Simulation summary

At the r2SCAN level, La4Ni3Ir (space group Pmm2, #25) shows a density of states at the Fermi level of 0.71 per eV per atom.
At the r2SCAN level, TaCuGa (space group Amm2, #38) shows a density of states at the Fermi level of 0.34 per eV per atom.
At the r2SCAN level, SrCu2Ge (space group P63/mmc, #194) shows a density of states at the Fermi level of 0.33 per eV per atom.
According to r2SCAN, La3Ni3Cu (space group Cmcm, #63) has a density of states at the Fermi level of 0.70 per eV per atom.
According to r2SCAN, La5Fe2Al3 (space group Cmcm) has a density of states at the Fermi level of 0.79 per eV per atom.
At the r2SCAN level, DyGa6 (space group P4/nbm, #125) shows a density of states at the Fermi level of 0.14 per eV per atom.
At the r2SCAN level, Pd5Pt4Al4 (space group I4/m, #87) shows a density of states at the Fermi level of 0.35 per eV per atom.
According to r²SCAN+U, Ni2GaO4 (space group Fd-3m) has a density of states at the Fermi level of 0.39 per eV per atom.
According to r2SCAN, Sc2Zr (space group R32, #155) has a density of states at the Fermi level of 1.12 per eV per atom.
At the r2SCAN level, La3Mn2Ge7 (space group Cmmm) shows a density of states at the Fermi level of 0.60 per eV per atom.
According to r2SCAN, Ba3Al2Si4 (space group C2/m) has a density of states at the Fermi level of 0.40 per eV per atom.
At the r2SCAN level, Co4Al3Ge (space group Pmmm, #47) shows a density of states at the Fermi level of 0.26 per eV per atom.
At the r2SCAN level, La3Rh2Ge4 (space group C2/m, #12) shows a density of states at the Fermi level of 0.45 per eV per atom.
At the r2SCAN level, TiVIr6 (space group P4/mmm) shows a density of states at the Fermi level of 0.46 per eV per atom.
According to r2SCAN, Hf3GaC (space group Cmcm, #63) has a density of states at the Fermi level of 0.47 per eV per atom.
At the r2SCAN level, MnFe3Co4 (space group Im-3m, #229) shows a density of states at the Fermi level of 0.17 per eV per atom.
At the r2SCAN level, ScFe3Si2 (space group P6/mmm, #191) shows a density of states at the Fermi level of 0.17 per eV per atom.
At the r²SCAN+rVV10 level, HoInTe2 (space group R-3m, #166) shows a density of states at the Fermi level of 0.018 per eV per atom.
At the r2SCAN level, Ca2PaRh2 (space group C2/c, #15) shows a density of states at the Fermi level of 0.67 per eV per atom.
According to r2SCAN, Y2CuAl (space group Fm-3m, #225) has a density of states at the Fermi level of 0.64 per eV per atom.
According to r²SCAN+rVV10, YCBr (space group C2/m, #12) has a density of states at the Fermi level of 0.24 per eV per atom.
At the r2SCAN level, NbRh3Zn2 (space group Cmmm) shows a density of states at the Fermi level of 0.29 per eV per atom.
According to r2SCAN, CaMg9Au3 (space group C2/m, #12) has a density of states at the Fermi level of 0.41 per eV per atom.
According to r2SCAN, Sr2Pt3ZnSn4 (space group P-4m2, #115) has a density of states at the Fermi level of 0.39 per eV per atom.